| formula | symmetry | case | theory | remark | harmonic mean of the directional hole effective masses [m₀] |
|---|---|---|---|---|---|
| monoclinic SrScAgTe₃ | P2₁/m, #11 | - | r²SCAN-L | - | 0.397 |
| B3 MgSe | - | - | vdW-DF3-opt1 | - | 0.510 |
| PbAt2 | P63mc | sheet, 2 layers | LDA | - | 1.004 |
| rhombohedral LiFeHfTiO₆ | R3, #146 | - | PBEsol | doubtful | 3.234 |
| triclinic CsPbSe₃ | P1̄, #2 | - | r2SCAN | doubtful | 0.961 |
| GaAl3As2Sb2 | Cm | - | WC | - | 0.150 |
| orthorhombic InGaSe₃ | Cmc2₁, #36 | 2D sheet, 1 layer thick | rVV10 | - | 0.517 |
| Cs2PbCl6 | P-3m1 | - | LDA | doubtful | 2.973 |
| monoclinic HfZr₂TiS₂O₆ | C2, #5 | - | r2SCAN | doubtful | 0.970 |
| monoclinic PbGaF₅ | C2/c, #15 | - | r2SCAN | doubtful: it relaxed to a cell whose proportions differ from the given one's by over 8% | 3.511 |
| PbHg3Se4 | Pmn21 | - | vdW-DF2 | - | 0.977 |
| MgAsP | Pna21 | - | vdW-DF-cx | - | 0.843 |